Compound & Symmetry & System & Theory & Result \\
\hline
Li3CeBi2 & P-3m1, #164 & +1.5% equibiaxial strain in (10-10) & HSE06 & highest spin moment of any atom 0.995 μ_B; strain energy Es 1.880 meV atom⁻¹; mean biaxial stress (tension positive) 1.282 GPa \\
SnSiO4 & P2221 & - & HSE06+BSE & lowest direct exciton binding energy 1.852 eV; first bright exciton energy EX 2.912 eV; BSE refractive index at 589 nm 1.696 \\
ZrZnCu & P-6m2, #187 & - & r²SCAN+rVV10 & product of resistivity and electron mean free path along the c direction 5.448 10⁻¹⁶ Ω m² \\
WP2 & C2/m, #12 & +3% uniaxial strain parallel to [100] & HSE06 & electronic density of states near the Fermi level (within about 0.2 eV) 0.184 states/eV per atom; strain energy Es 16.21 meV atom⁻¹; stress along the uniaxial loading direction (positive for tension) 11.68 GPa \\